In4I2BrCl [#8] was studied in HSE06 (remark: doubtful: it includes the strain energy of another functional's geometry), where its formation energy referenced to the P-1 phases of In2IBr and In2ICl equals -0.292 meV per atom.